First-principles data

## P21/c-phase ZrO2 doped with tin (6.25% of cations) and containing uncompensated oxygen vacancies (3.12% of oxygen sites), zero pressure, one Zr30Sn2O62 SQS
LDA results
remark: not checked against measurements
ΔE vs. Pca2_1: -21.8 meV per formula unit

## gaseous GaC9H19O2, the monomer of Ga2(C5H9O2)2(Et)4 (C5H9O2 has SMILES [O-]CC1CCCO1), from the crystal with space group P21/c, 4 formula units per primitive cell, hypothetical packing copied from the Al analogue
rev-vdW-DF2 results
μ: 4.43 D

## clean (10-10) surface of Al0.5Ga0.5N, reaction NH3(g) → NH2* + H* (dissociative adsorption; NH2 goes to the Ga atom and H to the N atom) at two bonded surface atoms (bare Ga and bare N), lateral cell area of 1.27 nm²
RPBE//r2SCAN+rVV10 results
remark: r2SCAN+rVV10 missed its lab check on barriers; one random arrangement of the alloy; the adsorbed state is at another site
activation energy with respect to the adsorbed reactant: 1.13 eV

## orthorhombic PtSi in Pnma, freestanding 1.08 nm thick membrane with (010) surface orientation, made, at 300 K, for charge transport in the [001] direction in a slab of 6 atomic planes
PBEsol + non-self-consistent spin-orbit coupling on rescaled r2SCAN geometries results
remark: not checked against measurements
ballistic-limit G/W: 4.67 G₀/nm
ballistic conductance per unit area: 0.336 ×10¹⁵ S/m²
conductance per unit cross section relative to bulk in the ballistic limit: 0.861
σ/σ_bulk in the constant relaxation time approximation with τ = τ_bulk: 0.494

## HfN in Fm-3m, Pt migration by the vacancy mechanism, on Hf's site, paired with a vacancy of Hf
r²SCAN results
remark: not checked against measurements; activation energies built on it missed their lab check
migration energy for three-dimensional diffusion: 3.64 eV
energy of the highest solute–vacancy exchange transition state above the lowest-energy solute–vacancy pair: 3.64 eV

## amorphous phase of InGaZnO4 (270 K/ps quench), In atom (bonded to 5 O; 3.79 Å from the defect) at interstitial H (charge -1; as a hydroxyl; nearest metals Ga at 2.5 Å, Zn at 2.6 Å, Ga at 2.6 Å, In at 2.8 Å and Ga at 3.0 Å)
r²SCAN results
remark: such values missed their lab check, which had only other elements; a learned potential made the glass; metals trap two of the electrons, and in HSE06 such forms are almost never as stable as charge +1; includes a lasting rearrangement of the glass
quadrupole coupling constant C_Q of ¹¹⁵In: 392 MHz
ηQ: 0.70

## Cp adsorbed on Si-terminated C49-TiSi2(021) (axes a < c < b)
RPBE//rev-vdW-DF2 results
remark: the same calculation in rev-vdW-DF2 missed its lab check
formation energy relative to CH4(g) and H2(g): 6.79 eV

## monoclinic HfO2, Na(Hf), total spin moment of 0 μB in the -1 charge state and 1 μB in the -2 charge state
DD-r2SCAN results
remark: one charge is never the lowest (negative U); one vibration describes it poorly; from an extrapolated curve; such values missed their lab check
Huang–Rhys factor S for relaxation in charge state -1 from the geometry of charge state -2: 46

## TiN(100) (clean surface), inhibitor layer of trimethylamine (bound by NMe3 → C3H8N* + ½ H2), supercell area 1.78 nm², surface density 0.6 molecules per nm²
r2SCAN+rVV10 results
remark: its electronic state is in doubt; this layer may not form
electronic work function (eWF): 2.75 eV

## bare Mo(110) surface relative to amorphous HfO2 with 6.7 OH nm⁻², initial uptake of MoO2Cl2 after the inhibitor butanal (100 Pa; a layer with a one-molecule gap in each cell wherever it stays), under 10 Pa of precursor
transition-state theory on rev-vdW-DF2//r2SCAN+rVV10 (no better than guessing on published processes) results
remark: this method missed its lab check on sticking probabilities; first steps on ideal surfaces, not a film's selectivity; one patch of a glass that a learned potential made; the limits are for a further step that takes 1 s or no time; this approach missed its lab check on selectivity; uptake on HfO2 is rough; uptake on Mo(110) is rough
lower bound on log10(r_uptake on Mo(110) / r_uptake on HfO2) at 550 °C: -1.5
maximum log10 ratio of uptake rates, Mo(110) over HfO2, at 550 °C (upper bound): 0.4

## perovskite-structured BaTiO3, strained (001) film, lattice-matched in plane to SrVO3, P4mm structure
G0W0@PBEsol on r2SCAN+rVV10 geometries results
remark: not checked against measurements
theoretical electronic band gap: 4.0 eV

## a-SiO2 with OH coverage of 4.1 nm⁻², Ga atom (bonded to 3 O of the surface) of the adsorbed product of the step O-H* + (O)2GaEt* → (O)3Ga* + C2H6 (earlier: GaEt3 binds at O-H and loses Et as C2H6, then the grafted group loses Et as C2H6 to another O-H), coverage 0.69 × 10¹⁴ cm⁻²
HSE06 ΔSCF on r2SCAN+rVV10 geometries results
remark: its lab check passed, but had no case like this; one small patch, and a learned potential made the glass; the surface is metastable, as it has a lower form; its calibration, in a metal, may not carry over; the product may have lower forms
Ga 2p3/2 XPS peak position on a binding-energy scale zeroed at the adsorbate-free surface's vacuum level and calibrated with one measured line: 1125.42 eV

## a free-standing (011) film of 8 cation layers cut from polar orthorhombic (Pca21) ZrO2, polar axis c, with 1 × (O replaced by N on the positive face and O replaced by F on the negative face) per 38 Å² cell
HSE06 on r2SCAN+rVV10 geometries results
remark: not checked against measurements; the k-mesh can miss a band edge
ionization energy at the positive polar face: 6.70 eV
ionization energy (IE) at the face with negative polarization charge: 6.68 eV
electron affinity (EA) on the face with positive polarisation charge: 1.89 eV
electron affinity (negative polarization face): 1.87 eV
theoretical electronic band gap (counting any surface states): 4.8 eV

## an isolated pair of neutral Nb and Ta atoms, lowest electronic state found, spin-unrestricted
scalar-relativistic PBE0 results
remark: unlike r2SCAN's
net number of unpaired spins at a separation of 2 Å: 2

## reaction [In(H2O)6]³⁺ + H2NSO3⁻ ⇌ [In(H2NSO3)(H2O)5]²⁺ + H2O in aqueous solution, ligand, in any protonation state: sulfamate
PBE0-D3(BJ)/SMD//B3LYP-D4 with 12 explicit outer waters results
remark: the same calculation in ωB97M-V/SMD missed its lab check; the method's mean absolute error on like measurements is 2.2 log units
base-10 logarithm of the binding constant K at 25 °C: 0.5

## bare α-Al2O3(0001), C atom (in C5H5; bonded to H and 2 C; one of 4 alike) of reacted ZrCp(NMe2)3 (split into C6H18N3Zr (on Al and O) and C5H5 (on Al)), coverage 0.73 per nm²
r2SCAN ΔSCF on r2SCAN+rVV10 geometries results
remark: not checked against measurements; other products may be lower
core-level C 1s binding-energy shift (relative to C bonded to H, 2 C and Zr in gaseous ZrCp(NMe2)3): -1.72 eV
initial-state part of the C 1s shift (relative to C bonded to H, 2 C and Zr in gaseous ZrCp(NMe2)3): -1.07 eV
final-state (screening) part of the C 1s shift (relative to C bonded to H, 2 C and Zr in gaseous ZrCp(NMe2)3): -0.65 eV